- La7PN5 in Cmcm: r2SCAN meta-GGA shear modulus of elasticity 48.8 GPa, Young modulus 126 GPa, Poisson's ratio σ 0.29, D_calc 6.63 g/cm³, hydrostatic bulk modulus 98.2 GPa, universal anisotropy index A^U 0.08
- Na2UTe2O10 in C2/m: r2SCAN meta-GGA shear modulus of elasticity 33.6 GPa, Young modulus 83.7 GPa, Poisson's ratio σ 0.24, D_calc 5.55 g/cm³, hydrostatic bulk modulus 41.4 GPa, universal anisotropy index A^U 3.9
- cubic AgCuCr₄Se₈ in F4̄3m: r2SCAN meta-GGA shear modulus of elasticity 22.1 GPa, Young modulus 60.5 GPa, Poisson's ratio σ 0.37, D_calc 5.76 g/cm³, hydrostatic bulk modulus 75.4 GPa, universal anisotropy index A^U 0.06
- monoclinic Y₆C₃Se₂ in C2/m: r2SCAN meta-GGA shear modulus of elasticity 58.1 GPa, Young modulus 142 GPa, Poisson's ratio σ 0.23, D_calc 5.12 g/cm³, hydrostatic bulk modulus 86.1 GPa, universal anisotropy index A^U 0.19